Simulation summary

transition-state theory on r2SCAN+rVV10 predicts that the reaction S-S + H2O → S-OH + H-S of one molecule with one S-S bond in GeS2 in the amorphous state (at one 2.05 Å bond picked as typical, with the attacked S bonded to 1 S and 1 Ge, and the leaving S to 1 S and 1 Ge at an angle of 101° to the bond) (remark: not checked against measurements; a learned potential made the glass; may be several orders of magnitude too high; the highest of 2 saddles; no tunnelling or back reaction) has a log10 of the first-order rate constant in s⁻¹ at 25 °C for a molecule adjacent to the bond of -34.1 and a base-10 logarithm of the per-bond reaction rate in s⁻¹ under equilibrium with the gas phase (p = 1 bar, T = 25 °C) of -35.1.
rev-vdW-DF2 + harmonic transition-state theory gives O diffusion toward the bulk at the Ir(100) surface (1.7 O atoms/nm², from its most stable site on the surface to that up to 2.15 Å deep) (remark: this method missed its lab check; the real surface reconstructs, unlike this one) a lg(k/s⁻¹) at 200 °C of -23.8, a lg(k/s⁻¹) at 300 °C of -17.4 and a lg(k/s⁻¹) at 400 °C of -13.0.
rev-vdW-DF2 + harmonic transition-state theory predicts that inward diffusion of F at the Ru(0001) surface (the most weakly bound atom of an adsorbed layer of 5.2 F atoms/nm² (3 per cell), with the others left on the surface, from its most stable site on the surface to that 2.15 to 4.3 Å deep) (remark: not checked against measurements; the saddle leads to a state with a displaced host atom; the saddle leads to a state with another adatom moved) has a lg(k/s⁻¹) at 200 °C of -71.8, a lg(k/s⁻¹) at 300 °C of -57.3 and a lg(k/s⁻¹) at 400 °C of -47.1.
rev-vdW-DF2 + harmonic transition-state theory predicts that F diffusion toward the bulk at the Rh(100) surface (the most weakly bound atom of an adsorbed layer of 10.4 F atoms/nm² (6 per cell), with the others left on the surface, from its most stable site on the surface to that up to 2.15 Å deep) (remark: not checked against measurements; rough, as the saddle is mainly a motion of other atoms; the saddle leads to a state with another adatom moved) has a lg(k/s⁻¹) at 200 °C of -16.6, a lg(k/s⁻¹) at 300 °C of -11.5 and a lg(k/s⁻¹) at 400 °C of -8.0.
transition-state theory on r2SCAN+rVV10 gives the reaction La-O + NH3 → La-NH2 + H-O of one molecule with one La-O bond in amorphous La2Si2O7 (at one 2.16 Å bond picked for a low transition state and for a low product, with the attacked La bonded to 6 O, and the leaving O to 3 La at angles of 127° and 138° to the bond) (remark: not checked against measurements; a learned potential made the glass; may be several orders of magnitude too high; the search is unsure in glasses with a metal; rough, as the saddle's unstable mode wasn't resolved; the attacked bond doesn't fully break; no tunnelling or back reaction) a log10 of the first-order rate constant in s⁻¹ at 25 °C for a molecule adjacent to the bond of -3.2 and a base-10 logarithm of the per-bond reaction rate in s⁻¹ under equilibrium with the gas phase (p = 1 bar, T = 25 °C) of -3.2.
r2SCAN+rVV10 + harmonic transition-state theory on rescaled rev-vdW-DF2 geometries and vibrations gives S diffusion toward the surface at the Si-terminated (021) face of C49-phase TiSi2 (axes a < c < b, 1.2 S atoms/nm², from its most stable site 2.37 to 4.73 Å deep to that up to 2.37 Å deep) (remark: not checked against measurements; the real surface would probably be partly covered by its own adatoms; metastable, as a structure with a displaced host atom lies over 1 eV lower) a lg(k/s⁻¹) at 200 °C of 1.3, a lg(k/s⁻¹) at 300 °C of 3.4 and a lg(k/s⁻¹) at 400 °C of 4.8.
RPBE + harmonic transition-state theory on rescaled rev-vdW-DF2 geometries and vibrations gives P diffusion toward the bulk at the Pt(111) surface (2.1 P atoms/nm², from its most stable site on the surface to that up to 2.15 Å deep) (remark: not checked against measurements; the highest saddle may be that of a move along the surface) a lg(k/s⁻¹) at 200 °C of -1.2, a lg(k/s⁻¹) at 300 °C of 1.2 and a lg(k/s⁻¹) at 400 °C of 2.9.
r2SCAN+rVV10 + harmonic transition-state theory on rescaled rev-vdW-DF2 geometries and vibrations gives H diffusion into the Co/Si-terminated CoSi2(110) surface (the most weakly bound atom of an adsorbed layer of 9.9 H atoms/nm² (8 per cell), with the others left on the surface, from its most stable site on the surface to that up to 2.15 Å deep, no tunneling) (remark: not checked against measurements; metastable, as a structure with another adatom moved lies lower; rough, as the saddle is mainly a motion of other atoms; the saddle leads to a state with another adatom moved) a lg(k/s⁻¹) at 200 °C of -2.0, a lg(k/s⁻¹) at 300 °C of 0.7 and a lg(k/s⁻¹) at 400 °C of 2.6.